Formula; Case; Method; Remark; Longitudinal surface stress along the 5.12 Å edge of the surface cell (negative if compressive) [N/m]; Surface stress ⊥ 5.12 Å cell edge (+ tensile, − compressive) [N/m]; Unsigned shear surface stress along the cell's 5.12 Å side [N/m]
a free-standing (11-20) film of 6 cation layers cut from α (corundum, R-3c) Al2O3; indexed on a 4.8 × 4.8 × 13.0 Å cell, with 1 H2O taken up on each face per 36 Å² cell; r2SCAN+rVV10; not checked against measurements; -1.51; 1.59; 0.59
freestanding (100)-oriented brookite (Pbca) TiO2 film 6 cation layers thick; top and bottom surfaces each with 1 O swapped for as many NH per 28 Å², Miller indices of the 9.2 × 5.4 × 5.1 Å cell; r2SCAN+rVV10; not checked against measurements; -4.73; -1.23; 0.06